First-principles data

We ran r2SCAN+rVV10 on ZnLuSi (space group #187) and found that its solar absorption efficiency of a flat surface is 51 %, its localised surface plasmon Q factor (−ε_1/ε_2) for 633 nm light is 0.00, its power reflection coefficient at 633 nm is 51 %, its T_vis (daylight, 10 nm thick film) is 26 % and its difference in reflectivity between polarization directions at a wavelength of 633 nm is 23 points.

When Ni3Lu2B6 (space group #65) is calculated with r2SCAN meta-GGA, the solar absorption efficiency of a flat surface is 43 %, the localised surface plasmon Q factor (−ε_1/ε_2) for 633 nm light is 0.24 and the power reflection coefficient at 633 nm is 59 %.

When MgCu2-type Pt2Ba is calculated with r2SCAN meta-GGA, the solar absorption efficiency of a flat surface is 47 %, the localised surface plasmon Q factor (−ε_1/ε_2) for 633 nm light is 0.00, the power reflection coefficient at 633 nm is 57 % and the T_vis (daylight, 10 nm thick film) is 19 %.

We ran GGA-PBE on Ti2FeC (space group I4mm) (wavelength: 450, thickness: 10) and found that its solar absorption efficiency of a flat surface is 39 %, its T_vis (daylight, 10 nm thick film) is 14 %, its width of the energy window where the principal components of Re ε differ in sign is 0.00 eV and its difference in reflectivity between polarization directions at a wavelength of 450 nm is 10 points.

When MoNbPb2S4 (space group #187) is calculated with r2SCAN meta-GGA, the solar absorption efficiency of a flat surface is 51 %, the localised surface plasmon Q factor (−ε_1/ε_2) for 633 nm light is 0.00, the power reflection coefficient at 633 nm is 38 % and the T_vis (daylight, 10 nm thick film) is 30 %.

When MgPdSn (space group P63mc) is calculated with r2SCAN meta-GGA, the solar absorption efficiency of a flat surface is 32 %, the localised surface plasmon Q factor (−ε_1/ε_2) for 633 nm light is 0.51, the power reflection coefficient at 633 nm is 58 %, the T_vis (daylight, 10 nm thick film) is 32 %, the difference in reflectivity between polarization directions at a wavelength of 633 nm is 11 points and the plasma frequency anisotropy ω_p,mid/ω_p,max along the principal axes is 0.88.

When Cd7SrP (space group #107) is calculated with r2SCAN meta-GGA, the solar absorption efficiency of a flat surface is 29 %, the localised surface plasmon Q factor (−ε_1/ε_2) for 532 nm light is 0.59, the power reflection coefficient at 532 nm is 65 %, the T_vis (daylight, 10 nm thick film) is 20 % and the difference in reflectivity between polarization directions at a wavelength of 532 nm is 11 points.

We ran r2SCAN meta-GGA on PtLi2Si (space group #129) and found that its solar absorption efficiency of a flat surface is 41 %, its localised surface plasmon Q factor (−ε_1/ε_2) for 633 nm light is 0.02, its power reflection coefficient at 633 nm is 50 %, its T_vis (daylight, 10 nm thick film) is 45 %, its difference in reflectivity between polarization directions at a wavelength of 633 nm is 10 points and its plasma frequency anisotropy ω_p,mid/ω_p,max along the principal axes is 1.

When PtZrSb (space group #216) is calculated with r2SCAN meta-GGA, the solar absorption efficiency of a flat surface is 57 %, the localised surface plasmon Q factor (−ε_1/ε_2) for 633 nm light is 0.00, the power reflection coefficient at 633 nm is 31 % and the T_vis (daylight, 10 nm thick film) is 40 %.

When Sr4Sb4I3 (space group #139) is calculated with r2SCAN meta-GGA, the solar absorption efficiency of a flat surface is 46 %, the localised surface plasmon Q factor (−ε_1/ε_2) for 633 nm light is 0.13, the power reflection coefficient at 633 nm is 55 % and the T_vis (daylight, 10 nm thick film) is 74 %.

We ran r2SCAN meta-GGA on MoCaB4 (space group #191) and found that its solar absorption efficiency of a flat surface is 45 %, its localised surface plasmon Q factor (−ε_1/ε_2) for 800 nm light is 0.39, its power reflection coefficient at 800 nm is 60 %, its T_vis (daylight, 10 nm thick film) is 34 % and its difference in reflectivity between polarization directions at a wavelength of 800 nm is 7 points.

When CoSeI (space group #59) is calculated with r2SCAN+rVV10, the solar absorption efficiency of a flat surface is 60 %, the localised surface plasmon Q factor (−ε_1/ε_2) for 633 nm light is 0.00, the power reflection coefficient at 633 nm is 41 %, the T_vis (daylight, 10 nm thick film) is 38 % and the difference in reflectivity between polarization directions at a wavelength of 633 nm is 7 points.

When SnZnPt (space group #62) is calculated with r2SCAN+rVV10, the solar absorption efficiency of a flat surface is 31 % and the plasma frequency anisotropy ω_p,mid/ω_p,max along the principal axes is 0.98.

When Pt2ZrMg (space group #225) is calculated with r2SCAN meta-GGA, the solar absorption efficiency of a flat surface is 34 %, the localised surface plasmon Q factor (−ε_1/ε_2) for 633 nm light is 0.64, the power reflection coefficient at 633 nm is 52 %, the T_vis (daylight, 10 nm thick film) is 50 %, the difference in reflectivity between polarization directions at a wavelength of 633 nm is 0 points and the plasma frequency anisotropy ω_p,mid/ω_p,max along the principal axes is 1.

We ran r2SCAN meta-GGA on NbTeSe (space group #156) and found that its solar absorption efficiency of a flat surface is 57 %, its localised surface plasmon Q factor (−ε_1/ε_2) for 633 nm light is 0.00, its power reflection coefficient at 633 nm is 38 %, its T_vis (daylight, 10 nm thick film) is 55 %, its difference in reflectivity between polarization directions at a wavelength of 633 nm is 13 points and its plasma frequency anisotropy ω_p,mid/ω_p,max along the principal axes is 1.

We ran r2SCAN meta-GGA on orthorhombic PtSi (space group #62) and found that its solar absorption efficiency of a flat surface is 52 %, its localised surface plasmon Q factor (−ε_1/ε_2) for 633 nm light is 0.00, its power reflection coefficient at 633 nm is 40 %, its T_vis (daylight, 10 nm thick film) is 32 %, its difference in reflectivity between polarization directions at a wavelength of 633 nm is 5 points and its avg. imaginary dielectric constant from band-to-band transitions (800–2500 nm) is 12.8.